Simulation summary

trigonal ordered Mg2Ge0.5Si0.5O4 (P3m1, no. 156), Ag substituting for Mg (Ag_Mg) (site 2 of 2), dopant: Ag, 25%; PBE+D3; cell spin magnetic moment 1 Bohr magnetons; maximum local spin moment 0.425 Bohr magnetons
rutile chromium(IV) oxide, (001) slab, film thickness 7.2 Å; WC; E_surf 1.91 J m-2